According to DFT-HSE06, the (100) face of stannite InZn2CuS4 (I-42m) (thickness t = 13.6 Å) has a calculated smallest valence-to-conduction band gap at the same k-point of 2.381 eV.
According to DFT-HSE06, a (100)-cut slab of In2AgAu6 (slab thickness of about 9 Å) has a DOS near E_F (about ±0.2 eV) of 0.267 states/eV per atom.
At the DFT-PBEsol level, LiF2H (R-3m) shows a formation enthalpy of -2.41 eV/atom. Experimentally, LiF2H (R-3m) has a formation enthalpy of -945.3 kJ/mol, or -2.449 eV/atom (298 K).
According to DFT-r2SCAN, a substitutional bromine impurity at the oxygen site (Br_O) (site 1 of 4) in Al4SrO7 (C2/c) (substituted fraction x = 1/28) has a ΔE_sub of 6.96 eV.
According to DFT-HSE06, VRbBr3 (P6_3/mmc) has a calculated width of the largest electronic gap close to E_F of 3.108 eV, a calculated occupied-unoccupied gap of 3.108 eV and a largest atomic spin magnetic moment of 2.558 μB. Measurements on it find an ordered moment of 1.53 μB (for V, neutron diffraction).
According to r²SCAN+D4, a substitutional sodium impurity at the magnesium site (Na_Mg) in MgK2C2O6 (R-3m) (substituted fraction x = 1/4) (remark: doubtful: the moment doesn't fit the electron count, so bands are partly filled on this k-mesh) has a net spin magnetisation per cell of 0.774 μB and a largest atomic spin magnetic moment of 0.029 μB.
According to HSEsol, the (010) face of MnNaRb2O4 (P2_1/m) (thickness t = 14.9 Å) has an ionisation energy of 5.23 eV.
At the DFT-HSE06 level, Zn6Hg4Cd2Te5Se7 (C2) (remark: doubtful: it includes the strain energy of another functional's geometry) shows an excess enthalpy over a mechanical mixture of Pmm2 CdHg2Zn3Se6 and Pmm2 CdHg2Zn3Te6 of 7.324 meV per atom.
At the DFT-r2SCAN level, a neutral niobium-on-tantalum antisite defect (Nb_Ta) (site 2 of 2) in VNb3Ta2C3 (P3m1) (supercell size: 36 atoms) shows a DOS near E_F (about ±0.4 eV) of 0.388 states/eV per atom.
According to DFT (LDA), Zn6RuFe (Cmcm) (remark: not the ground state) has a DOS near E_F (about ±0.4 eV) of 0.426 states/eV per atom, a spin polarization near the Fermi level of -33.97 % and a largest atomic spin magnetic moment of 1.929 μB.
At the WC level, the (110) face of SnCaSr (F-43m) (thickness t = 10.9 Å) (remark: doubtful: it includes the strain energy of another functional's geometry) shows a specific surface energy of 0.59 J/m2.
According to SOGGA, a substitutional germanium impurity at the boron site (Ge_B) in GaIn4BAs6 (P1) (substituted fraction x = 1/4) (remark: doubtful: it includes the strain energy of another functional's geometry) has a ΔE_sub of -1.65 eV.
According to SevenNet-l3i5 (machine-learned potential), a neutral silicon-on-gallium antisite defect (Si_Ga) (4-fold site) in Ga3BaSi (I4mm) (45-atom cell, chemical potentials of the pure elements) has a formation energy of 0.44 eV.
At the DFT-HSE06 level, a substitutional palladium impurity at the tin site (Pd_Sn) in SnCa2O4 (Pbam) (substituted fraction x = 1/4) shows a calculated width of the largest electronic gap close to E_F of 3.244 eV and a calculated occupied-unoccupied gap of 3.244 eV. Experimentally, undoped SnCa2O4 (Pbam) has a band gap of 5.05 eV.
According to DFT-PBEsol, Pt substituting for Pd in Ca4PdAg (P4/mcc) (1 in 4) has a ΔE_sub of -0.59 eV.
According to DFT-PBEsol, the (010) face of Au4Pd3Y (Immm) (thickness t = 10.3 Å) has an E_vac − E_F of 4.51 eV.
At the PBE0 level, a neutral missing phosphorus atom (v_P) (next to 3 Al and 1 Ga) in ordered Ga0.5Al0.5P (P3m1) (supercell size: 36 atoms) shows a net spin magnetisation per cell of 1 μB and a largest atomic spin magnetic moment of 0.199 μB.
At the HSE12 level, a (100)-cut slab of VNa2KO4 (thickness: approx. 14 Å, indexing: ordered cell, substitution: S for outermost O) shows a calculated smallest valence-to-conduction band gap at the same k-point of 3.560 eV.
According to r²SCAN+SOC, CuMgO2 (Cmme) has a DOS near E_F (about ±0.4 eV) of 0.270 states/eV per atom.
At the DFT-HSE06 level, MgPd8 (I4/mmm) (remark: doubtful: it includes the strain energy of another functional's geometry) shows a formation enthalpy of -0.30 eV/atom.
According to DFT-r2SCAN, a two-dimensional crystal of InClBr2 (C2) (2 monolayers) has an ionisation energy of 7.80 eV.
According to DFT-r2SCAN, a substitutional sulfur impurity at the selenium site (S_Se) in Sr3SeTe2 (C2/m) (substituted fraction x = 1/5) has an a-axis lattice constant of 8.035 Å, a cell parameter along the b axis of 13.93 Å, a lattice parameter c of 4.616 Å, an average distance from the dopant site to its 6 nearest neighbors of 3.156 Å and a lattice volume change on a per-atom basis of -0.632 %.
At the MS-B86bl level, a neutral silver-on-tellurium antisite defect (Ag_Te) in Ag3Pd4Te (I4/mmm) (supercell size: 32 atoms) shows a DOS near E_F (about ±0.4 eV) of 0.385 states/eV per atom.
At the r²SCAN+D3(BJ) level, Ta2S (P4/nmm) shows a formation enthalpy of -0.74 eV/atom.
At the DFT-HSE06 level, a neutral missing bromine atom (v_Br) (site 2 of 2) in SnSrK2Br6 (R3) (30-atom cell, chemical potentials of the pure elements) shows a formation energy of 3.36 eV.
According to HSEsol+SOC, AuPd3P8 (R-3) has a DOS near E_F (about ±0.4 eV) of 0.297 states/eV per atom.
At the HSE06+D3 level, VNICl3 (P-1) shows an a-axis lattice constant of 5.962 Å, a cell parameter along the b axis of 7.581 Å, a lattice parameter c of 8.498 Å, a density of 3.022 g/cm3, an average nearest-neighbor distance of 2.008 Å and a mean spacing of neighbouring layers of 7.625 Å.
At the MACE-MPA-0 (machine-learned potential) level, a substitutional gold impurity at the selenium site (Au_Se) (site 1 of 2) in ε-InSe (substituted fraction x = 1/16) (remark: doubtful: it includes the strain energy of another functional's geometry) shows a ΔE_sub of 2.04 eV.
According to DFT-PBEsol, Zn5MgSTe4Se (Pm) has a cell volume per atom of 26.2 Å³/atom.
At the DFT-r2SCAN level, RhLaSr2 (R3m) shows a cell volume per atom of 40.7 Å³/atom.
At the HSE06+D3(BJ) level, a substitutional antimony impurity at the platinum site (Sb_Pt) in PtSnZrSe6 (P3m1) (substituted fraction x = 1/4) shows a calculated width of the largest electronic gap close to E_F of 0.578 eV and a calculated occupied-unoccupied gap of 0.000 eV.
At the DFT-r2SCAN level, SrAg2SbAs (P4/nmm) (remark: doubtful) shows a DOS near E_F (about ±0.2 eV) of 0.408 states/eV per atom.